First-principles data

tetragonal Pt2NiSc (space group P4/mmm) by r²SCAN -> average Bader charge of Sc 1.67 e, average Bader charge of Ni 0.06 e, average Bader charge of Pt -0.86 e
RuB4 (space group Pmmn) by r²SCAN -> B–B nearest-neighbor distance 1.65 Å, distance between the nearest ruthenium and boron atoms 2.17 Å
LaBi2Sb (space group P4/mmm) by r²SCAN+rVV10 -> CIELAB lightness L* 86, CIE 1976 a* coordinate 1, CIE b* 4, CIELAB chroma C* 4
cubic GaAuV6 (space group Pm-3) by r²SCAN -> atomic volume 14.2 A^3/atom
VFeRuIr (space group Pmmm) by r²SCAN -> small-sphere absorption in water over the 400–700 nm range 6.8 μm²/μm³, small-sphere absorption in water over the 700–1350 nm range 2.7 μm²/μm³
orthorhombic SnGa2Ti3 (space group Cmmm) by r²SCAN -> principal EFG component V_zz at the Ga site -9.09 ×10²¹ V/m², quadrupole asymmetry parameter for gallium 0.01, magnitude of the Ga quadrupole coupling constant 37.6 MHz, maximum gallium nuclear quadrupole resonance (NQR) frequency 18.8 MHz, principal EFG component V_zz at the Sn site -16.8 ×10²¹ V/m², quadrupole asymmetry parameter for tin 0.13
hexagonal AlBaGe (space group P63/mmc) by r²SCAN -> mean imaginary part of the interband dielectric function from 800 to 2500 nm 7.1
cubic Laves phase Ni2Ca by r²SCAN -> elastic stiffness constant C11 148 GPa, elastic stiffness constant C12 76.5 GPa, elastic stiffness constant C44 51.1 GPa
RbK2MnBr6 (space group P21/c) by r²SCAN+U+rVV10 -> mean Bader atomic volume of rubidium 28.8 Å³, mean Bader atomic volume of potassium 22.0 Å³, mean Bader atomic volume of manganese 10.9 Å³, mean Bader atomic volume of bromine 40.9 Å³
orthorhombic Al5Ru6Ta (space group Cmmm) by r²SCAN -> atomic volume 13.7 A^3/atom
orthorhombic Pd4RhY (space group Cmmm) by r²SCAN -> intensity reflection coefficient at 450 nm 60 %, intensity reflection coefficient at 550 nm 60 %, intensity reflection coefficient at 633 nm 65 %, intensity reflection coefficient at 650 nm 65 %
Co3Ir (space group P63/mmc) by r²SCAN -> intensity reflection coefficient at 450 nm 69 %, intensity reflection coefficient at 550 nm 65 %, intensity reflection coefficient at 633 nm 65 %, intensity reflection coefficient at 650 nm 65 %